First-principles data

| crystal | space group | system | theory | remark | photon energy at α = 1 × 10⁴ cm⁻¹ [eV] |
|---|---|---|---|---|---|
| Ta3SI7 | P3m1 | gap: HSE06, wavelength: 808, thickness: 500 | r2SCAN+rVV10 with independent particles and HSE06's gap, where absorption reaches 1 per μm | - | 1.34 |
| cristobalite-type BPO4 | I-4 | gap: HSE06, wavelength: 589, thickness: 500 | r2SCAN with independent particles and HSE06's gap, where absorption reaches 1 per μm | by direct transitions alone, 0.97 eV above the indirect gap | 10.48 |
| ZnSc2S4 | Fd-3m | gap: G0W0, wavelength: 589, thickness: 500 | r2SCAN+rVV10 with independent particles and G0W0's gap, where absorption reaches 1 per μm | 1.06 eV above the gap | 3.11 |
| Li2ZnSiS4 | I-4 | gap: HSE06, wavelength: 1030, thickness: 500 | r2SCAN+rVV10 with independent particles and HSE06's gap, where absorption reaches 1 per μm | by direct transitions alone, 0.66 eV above the indirect gap | 5.08 |
| BaYCuSe3 | Cmcm | gap: HSE06, wavelength: 589, thickness: 500 | r2SCAN+rVV10 with independent particles and HSE06's gap, where absorption reaches 1 per μm | by direct transitions alone, 0.72 eV above the indirect gap | 2.50 |
| Cs2AlH2(BH4) | Cmcm | gap: HSE06, wavelength: 589, thickness: 500 | r2SCAN with independent particles and HSE06's gap, where absorption reaches 1 per μm | - | 1.32 |
| Li3AuS2 | P42/mcm | gap: HSE06, wavelength: 1550, thickness: 500 | r2SCAN with independent particles and HSE06's gap, where absorption reaches 1 per μm | by direct transitions alone, 0.61 eV above the indirect gap | 3.34 |
| Tl2Ba2Se3 | R-3m | gap: HSE06, wavelength: 589, thickness: 500 | r2SCAN+rVV10 with independent particles and HSE06's gap, where absorption reaches 1 per μm | by direct transitions alone, 0.34 eV above the indirect gap | 2.61 |
| Tl2AgGaF6 | R-3 | gap: HSE06, wavelength: 589, thickness: 500 | r2SCAN+rVV10 with independent particles and HSE06's gap, where absorption reaches 1 per μm | - | 5.37 |
| CsLu6SbS11 | Pm | gap: HSE06, wavelength: 589, thickness: 500 | r2SCAN+rVV10 with independent particles and HSE06's gap, where absorption reaches 1 per μm | by direct transitions alone, 0.09 eV above the indirect gap | 2.24 |
| Li2SiO3 | C2/m | gap: HSE06, wavelength: 157, thickness: 500 | r2SCAN with independent particles and HSE06's gap, where absorption reaches 1 per μm | by direct transitions alone, 0.29 eV above the indirect gap | 9.20 |
| Zr2FeNiSb2 | I-42d | gap: HSE06, wavelength: 589, thickness: 500 | r2SCAN+rVV10 with independent particles and HSE06's gap, where absorption reaches 1 per μm | by direct transitions alone, 0.77 eV above the indirect gap | 1.72 |